CHGNet 0.3.0 (machine-learned potential) predicts that rhombohedral Fe₅NiO₈ in R3̄m (+1.5% (101̄0) biaxial strain) (remark: not the ground state) has a volume of 11 Å³ per atom.
r2SCAN gives orthorhombic TiSi₃O₈ in Immm a volume of 8 Å³ per atom.
vdW-DF-cx gives trigonal W₂Mo₂S₇Se in P3m1 (-1.5% (0001) biaxial strain) (remark: doubtful: the k-points may have missed a band edge, or a crossing of bands) a calculated band gap of 0.8 eV.
EAM (force field) gives rhombohedral WCu in R3̄m a volume of 15 Å³ per atom.